First-principles data

orthorhombic LaCo$_2$In$_5$ (Immm) / DFT-r2SCAN / Curie-Weiss temperature θ$_{CW}$ -164 K / maximum spin wave speed c$_{max}$ 79 km s⁻¹ / slowest spin-wave velocity v$_{sw}$ 48 km s⁻¹
monoclinic Eu$_5$Re$_2$O$_{12}$ (C2/m) / DFT-r2SCAN / average QTAIM charge of Eu 1.97 e / average QTAIM charge of Re 2.50 e / average QTAIM charge of O -1.24 e
monoclinic Ti$_4$TaFe (C2/m) / r2SCAN + spin-orbit coupling / magnetocrystalline anisotropy constant 0.11 MJ/m³ / magneto-crystalline anisotropy energy E$_{MCA}$ 0.062 meV per magnetic atom
rhombohedral ZnSnF$_6$ (R-3), Sb$_{\mathrm{Sn}}$ defect, Δμ at the growth limit of lowest defect ΔH$_f$ / r2SCAN with HSE06 band edges (remark: further charges may be stable) / energy of defect formation with the Fermi level at the gap centre -0.83 eV
tetragonal Ag$_4$TeO$_5$ (I4/m) / HSE06 + spin-orbit coupling / intrinsic Seebeck coefficient along the a axis at 600 K -551 uV/K / intrinsic Seebeck coefficient along the a axis at 900 K -390 uV/K / Seebeck coefficient along c at zero doping and T = 600 K -624 uV/K / Seebeck coefficient along c at zero doping and T = 900 K -429 uV/K
monoclinic Ba$_2$ZnFe$_2$F$_{14}$ (Pc) / r2SCAN+U shifted to the HSE06 gap / refractive index at 18° from [001] at a wavelength of 589 nm 1.76 / b-axis refractive index at 589 nm 1.52 / index of refraction at 589 nm along a principal axis tilted 14° from a 1.53
cubic Gd$_3$Sb$_5$O$_{12}$ (I-43m), 300 K / DFT-r2SCAN / frequency at 50% cumulative lattice thermal conductivity for 100 nm grains 36 cm^-1 / frequency at 90% cumulative lattice thermal conductivity for 100 nm grains 198 cm^-1
Co(0001) on LaScO3(010) (orthorhombic perovskite structure) / r2SCAN+rVV10 (remark: this method failed a lab check: a work of adhesion's change between two substrates) / work of separation 1.23 J/m^2 / min(W$_{sep}$, 2γ_metal) 1.23 J/m^2 / contact angle 121 °
PbTi2O6 (C2/m), Nb on Ti's site, in equilibrium with the phases into which the crystal would decompose / r2SCAN with HSE06 band edges (remark: further charges may be stable) / energy of defect formation with the Fermi level at the gap centre -0.63 eV
orthorhombic LaS$_2$ / HSE06 + spin-orbit coupling / intrinsic σ/τ at 600 K 2.4e-05 ×10¹⁸ per Ω m s
hexagonal Ba$_3$ScTe$_5$ (P6$_3$/mcm) / r2SCAN + spin-orbit coupling (remark: The undoped crystal's own electrons and holes change the coefficient by 10 μV/K or more up to 10²⁰ per cm³ at 300 K, up to 10²¹ at 600 K and up to 10²¹ at 900 K, and the second set's often at heavier doping and lower temperature too. Those values, of which some even have their sign reversed, hang on the overlap, and on giving electrons and holes the same relaxation time. r2SCAN can close a real gap. HSE06 gives these bands no gap) / intrinsic thermopower at 600 K with a scattering rate proportional to the density of states 69 uV/K
tetragonal Ni$_2$IrGa (P4/mmm) / DFT-r2SCAN / Ir NQCC (absolute value) 365 MHz / max. NQR freq. (Ir) 183 MHz
vertical PtSeS/BiOBr heterostructure of monolayers / r2SCAN+rVV10 with HSE06 band edges / band offset CBM(top layer) − CBM(bottom layer) 0.309 eV
cubic ordered In$_{1.5}$Ga$_{0.5}$O$_3$ (Ia-3), Ga$_{\mathrm{i}}$ defect, Δμ at the growth limit of lowest defect ΔH$_f$ / r2SCAN with HSE06 band edges (remark: further charges may be stable) / energy of defect formation with the Fermi level at the gap centre -0.50 eV
R-Nb$_2$O$_5$, S$_{\mathrm{O}}$ defect, Wyckoff position 4i (0.15, 0, 0.51), at the chemical potential limit that most favours the defect / r2SCAN with HSE06 band edges (remark: further charges may be stable) / formation energy E$_f$ of the defect with charge +4 for a Fermi level at the top of the valence band -9.14 eV / formation energy E$_f$ of the defect with charge +3 for a Fermi level at the top of the valence band -5.57 eV / formation energy E$_f$ of the defect with charge +2 for a Fermi level at the top of the valence band -3.49 eV / formation energy E$_f$ of the defect with charge +1 for a Fermi level at the top of the valence band -0.52 eV / formation energy E$_f$ of the defect with charge 0 for a Fermi level at the top of the valence band 1.67 eV
monoclinic BaCaGaF$_7$ (P2/c), p-type carriers / HSE06 + spin-orbit coupling (remark: The holes are so heavy that they may hop rather than move in bands, which the calculation assumes) / Seebeck coefficient (1e+18 cm⁻³ doping, 300 K) 743 uV/K / Seebeck coefficient (1e+19 cm⁻³ doping, 300 K) 545 uV/K / Seebeck coefficient (1e+20 cm⁻³ doping, 300 K) 346 uV/K / Seebeck coefficient (1e+21 cm⁻³ doping, 300 K) 141 uV/K